DFT results

PBE0 predicts that BaCu2S2 in I4/mmm has a calculated VBM–CBM gap of 2.01 eV. Experimentally, BaCu2S2 (α, Pnma) has a band gap of 2.3 eV.

MS2 gives antifluorite Li2Se (under biaxial strain of +1% in the (111) plane) a calculated VBM–CBM gap of 3.38 eV.